Computed values

We ran HSE06 on r²SCAN geometries on an O atom (bonded to 2 Ga and 2 Zn; 3.60 Å from the defect) at interstitial H (charge -1; as a hydroxyl; nearest metals Zn at 2.5 Å, In at 2.5 Å, In at 2.7 Å, Zn at 2.7 Å and Zn at 2.8 Å) in a-InGaZnO₄ model prepared by cooling at 270 K/ps (remark: such values missed their lab check; a learned potential made the glass; the structure isn't a minimum in HSE06; it may ionize in a larger cell; metals trap two of the electrons, and in HSE06 such forms are almost never as stable as charge +1; includes a lasting rearrangement of the glass) and found that its quadrupole coupling C_Q of ¹⁷O is 2.65 MHz.